DFT results

Sn incorporated on the Al sublattice in rhombohedral lanthanum aluminum oxide (charge-state-specific ground-state geometry) was studied in HSE06 (remark: rough, as the host's stress is far from linear; a charge isn't stable at this strain; not checked against measurements), where its defect level E(+1/-1) − E_v in the most stable orientation, uniaxially stressed along [100] to -1% strain equals 5.218 eV.
Se incorporated on the O sublattice in wurtzite zinc(II) oxide (P63mc) (charge-state-specific ground-state geometry) was studied in HSE06 (remark: it may have changed its form; not checked against measurements), where its defect level E(+1/0) − E_v in the most stable orientation, uniaxially stressed along [100] to -1% strain equals 0.320 eV.